{"compound": "amorphous In-Zn-O with In:Zn = 2:1", "system": "O atom (neighbours Zn at 2.07 Å (which has 4 O), Zn at 2.07 Å (4 O), In at 2.10 Å (5 O), In at 2.11 Å (6 O)), pristine structure from quench run 2, 1 eV line broadening, absolute energy scale set by the measured peak of ZnO", "method": "LAK with a full core hole on r2SCAN geometries", "remark": "such values missed their lab check; a learned potential made the glass", "O K-edge XAS peak position (5th of 5 peaks) [eV]": 544.4}
{"compound": "amorphous In-Ga-O with In:Ga = 1:2", "system": "O atom (neighbours Ga at 1.89 Å (which has 5 O), In at 2.11 Å (5 O), In at 2.14 Å (5 O), In at 2.36 Å (6 O)), pristine structure from quench run 4, 1 eV line broadening, absolute energy scale set by the measured peak of ZnO", "method": "r2SCAN with half a core hole", "remark": "such values missed their lab check; a learned potential made the glass", "O K-edge XAS peak position (5th of 5 peaks) [eV]": 545.2}
{"compound": "amorphous Ga-Zn oxide (Ga:Zn = 1:1)", "system": "O atom (neighbours Ga at 1.83 Å (which has 4 O), Zn at 1.89 Å (4 O), Ga at 1.90 Å (5 O)), defect-free, quenched sample 4, 1 eV broadening, energy scale calibrated to ZnO's measured peak", "method": "r2SCAN with a full core hole", "remark": "such values missed their lab check; a learned potential made the glass", "O K-edge XAS peak position (5th of 5 peaks) [eV]": 545.4}
{"compound": "amorphous Ga-Zn-O with Ga:Zn = 1:5", "system": "O atom (neighbours Zn at 1.84 Å (which has 4 O), Zn at 1.92 Å (4 O), Zn at 1.92 Å (4 O)), pristine structure from quench run 4, 1 eV line broadening, absolute energy scale set by the measured peak of ZnO", "method": "r2SCAN with half a core hole", "remark": "such values missed their lab check; a learned potential made the glass", "O K-edge XAS peak position (5th of 5 peaks) [eV]": 546.7}
{"compound": "amorphous InGaZnO4 (cooled at 3 K/ps)", "system": "O atom (neighbours Zn at 1.91 Å (which has 4 O), Zn at 1.97 Å (4 O), In at 2.02 Å (6 O)), defect-free, quenched sample 2, rearranged to a lower form, 1 eV broadening, energy scale calibrated to ZnO's measured peak", "method": "LAK with a full core hole on r2SCAN geometries", "remark": "such values missed their lab check; a learned potential made the glass", "O K-edge XAS peak position (5th of 5 peaks) [eV]": 546.9}